Compound, Space group, Method, Result
orthorhombic Sr3In4Sn4, #71, r²SCAN, EFG tensor eigenvalue Vzz for In -4.12 ×10²¹ V/m²; electric field gradient asymmetry η at the indium nucleus 0.26; magnitude of the In quadrupole coupling constant 76.8 MHz; frequency of the uppermost In NQR line 12.7 MHz
orthorhombic La3Mg2Au3Sn, #38, r²SCAN, average La Bader charge 1.45 e; average Mg Bader charge 1.40 e; average Au Bader charge -2.12 e; average Sn Bader charge -0.78 e
NaYSiS4, P21/m, r²SCAN, volume per atom 23 A^3/atom
monoclinic RaBOF3, #14, r²SCAN, dNN(B–O) 1.42 Å; dNN(B–F) 1.45 Å; dNN(Ra–F) 2.73 Å